## bare amorphous Al2O3, surface Al atom (bonded to 3 O, and to S of the adsorbate; 0.2 Å below the adsorbate-free surface's top heavy atom) beside intact adsorbed EtSH, coverage 0.90 per nm²
r²SCAN+rVV10 results
remark: one small patch, and a learned potential made the glass; at best metastable, as a reacted form is lower
shortest bond length Al-O: 1.69 Å
longest bond length Al-O: 1.80 Å
bond length Al-S (to the adsorbate): 2.43 Å